Simulation summary

TaNb4CN4 [P-6m2], N-site P (P_N) (next to 6 Nb), site fraction 1/16 | DFT-PBE | density of states within about 0.4 eV of the Fermi energy: 0.304 states/eV per atom